initially bare monoclinic HfO2(-111), after adding 10.7 HCl per nm², one impact of a neutral 25 eV Ar atom, normal incidence, impact line 1.65 Å from a Cl atom 1.4 Å below the top and 0.67 Å from a H atom 4.0 Å below the top, slab at 0 K, at peak force on the projectile
functional: r²SCAN
remark: not checked against measurements; one trajectory, not a mean
E$_{pot}$ relative to the resting slab plus the isolated projectile: 9.95 eV

initially bare Si(100), with buckled dimers (p(2×2)), after adding 13.5 F per nm², one impact of a neutral 25 eV Cl atom, incident along the normal, aimed at a point 0.1 Å from the highest Si atom, on a line that passes 1.30 Å from F 0.8 Å above the top and 1.50 Å from F 0.6 Å above the top, slab at 0 K, at the moment of the greatest force on the projectile
functional: r2SCAN+rVV10 on r2SCAN geometries
remark: not checked against measurements; one trajectory, not a mean
E$_{pot}$ relative to the resting slab plus the isolated projectile: 12.93 eV

isolated h-BN monolayer, one impact of a neutral 25 eV Ne atom, incident along the normal, on a line that passes 0.71 Å from B at the top and 0.73 Å from N at the top, slab at 0 K, at the moment of the greatest force on the projectile
functional: RPBE on r2SCAN geometries
remark: not checked against measurements; one trajectory, not a mean
E$_{pot}$ relative to the resting slab plus the isolated projectile: 13.09 eV

amorphous Si$_{3}$N$_{4}$ bearing fluorine and NH in a rearranged geometry, one impact of a neutral 35 eV Ar atom, polar angle 0°, aim offset 0.1 Å from the middle of the largest open gap between the top atoms, incoming line 0.24 Å from H (1.7 Å below top) and 0.37 Å from N (2.5 Å below top), 0 K substrate, at the moment the projectile feels the largest force
functional: RPBE on r2SCAN geometries
remark: not checked against measurements; one trajectory, not a mean; a learned potential made the glass
E$_{pot}$ relative to the resting slab plus the isolated projectile: 11.41 eV

initially bare W(110) after adding 14.2 F per nm², one impact of a neutral 25 eV Ar atom, normally incident, aim offset 0.1 Å from the highest W atom, line passing F (1.6 Å above the top) at 1.27 Å and F (1.6 Å above the top) at 1.48 Å, slab 0 K, at peak projectile force
functional: RPBE on r2SCAN geometries
remark: not checked against measurements; one trajectory, not a mean
E$_{pot}$ relative to the resting slab plus the isolated projectile: 15.30 eV

clean Ru(0001), one impact of a neutral 35 eV Ar atom, at normal incidence, aiming point 0.1 Å from the highest Ru atom, line of incidence 0.10 Å from surface Ru and 1.48 Å from Ru at a depth of 2.0 Å, substrate at 0 K, when the force on the projectile peaks
functional: PBEsol on r2SCAN geometries
remark: not checked against measurements; one trajectory, not a mean
E$_{pot}$ relative to the resting slab plus the isolated projectile: 25.00 eV

bare (0001) surface of α-quartz SiO$_{2}$, closed by siloxane bridges, one impact of a neutral 50 eV Ar atom, impacting along the normal, in-plane distances 1.66 Å from the uppermost O and 1.59 Å from an O 0.2 Å below the top, at 0 K, when the force on the projectile peaks
functional: RPBE on r2SCAN geometries
remark: not checked against measurements; one trajectory, not a mean
E$_{pot}$ relative to the resting slab plus the isolated projectile: 21.23 eV

bare monoclinic ZrO2(-111), one impact of a neutral 25 eV Ar atom, incident along the normal, aimed at a point 0.1 Å from the highest Zr atom, on a line that passes 1.71 Å from O at the top and 0.10 Å from Zr 0.9 Å below the top, slab at 0 K, at the moment of the greatest force on the projectile
functional: r2SCAN+rVV10 on r2SCAN geometries
remark: not checked against measurements; one trajectory, not a mean
E$_{pot}$ relative to the resting slab plus the isolated projectile: 18.00 eV

TiN(100) surface without adsorbates, one impact of a neutral 25 eV Kr atom, incident along the normal, aimed at a point 0.1 Å from the highest Ti atom, on a line that passes 0.10 Å from Ti 0.2 Å below the top and 0.10 Å from N 2.2 Å below the top, slab at 0 K, at the moment of the greatest force on the projectile
functional: r²SCAN
remark: not checked against measurements; one trajectory, not a mean
E$_{pot}$ relative to the resting slab plus the isolated projectile: 11.93 eV

rearranged form of amorphous Al2O3 with F, one impact of a neutral 25 eV Ar atom, incident along the normal, aimed at a point 0.1 Å from the highest atom, which is F, on a line that passes 0.07 Å from F 1.3 Å above the top and 0.98 Å from Al at the top, slab at 0 K, at the moment of the greatest force on the projectile
functional: r²SCAN
remark: not checked against measurements; one trajectory, not a mean; a learned potential made the glass
E$_{pot}$ relative to the resting slab plus the isolated projectile: 10.06 eV

Mo(110), with half a layer of O in threefold hollows (2×1), one impact of a neutral 50 eV Ar atom, incident at 55° from the normal, on a line that passes 1.28 Å from O 1.1 Å above the top and 1.56 Å from Mo at the top, slab at 0 K, at the moment of the greatest force on the projectile
functional: r2SCAN+rVV10 on r2SCAN geometries
remark: not checked against measurements; one trajectory, not a mean
E$_{pot}$ relative to the resting slab plus the isolated projectile: 11.61 eV

monolayer of MoS2, one impact of a neutral 25 eV Kr atom, incident along the normal, on a line that passes 1.44 Å from S at the top and 1.89 Å from S at the top, slab at 0 K, at the moment of the greatest force on the projectile
functional: r²SCAN
remark: not checked against measurements; one trajectory, not a mean
E$_{pot}$ relative to the resting slab plus the isolated projectile: 9.88 eV